Computed values

- organosilicate glass (SiCOH) with two methyl groups to three Si (modelled as Si27C18O45H54), reaction Si-CH3 + HBr → Si-Br + CH4 of one molecule with one Si-CH3 bond, at one 1.85 Å bond picked as typical, with the attacked Si bonded to 3 O and 1 C, and the leaving C to 3 H and 1 Si at angles of 108°, 112° and 113° to the bond, with the molecule beside it, before it reacts: r2SCAN+rVV10 (remark: the glass is a bond-switching model) Bader charge on the attacked Si atom 3.15 e, AIM charge on the departing carbon atom -0.78 e, q$_{Bader}$(Br of the molecule) -0.23 e, net Bader charge on the transferring H 0.22 e